Computed values

HSE06 gives Cl6Cs2S (Fm-3m) a theoretical smallest direct gap of 3.236 eV.
GW (G0W0@r2SCAN) gives CdMgTe2 (P-4m2) (+2.4% equibiaxial strain in (001), other strain components zero) a theoretical smallest direct gap of 2.460 eV.
HISS predicts that AgO4VZn (I-4) (+1.6% equibiaxial strain in (100), other strain components zero) has a theoretical smallest direct gap of 5.010 eV, an energy relative to the unstrained cell of 3.346 meV/atom and a mean in-plane stress, positive in tension of 2.095 GPa.
HSE06 gives scandium(III) phosphate (Cmmm) a theoretical smallest direct gap of 3.040 eV.